| Crystal | System | Functional | Remark | Vertical ionisation energy (VIE) [eV] | AIE [eV] | EA_ad [eV] | Anion VDE [eV] |
|---|---|---|---|---|---|---|---|
| gaseous SiF(OSiH3) | name: fluoro(siloxo)silicon | r²SCAN-D4//ωB97X-D3(BJ) | not checked against measurements | 9.99 | 9.22 | 0.45 | 0.74 |